First-principles data

- B3AlP2As2 (space group Cm), (010) surface, 8.5 Å film: PBEsol electron affinity 4.81 eV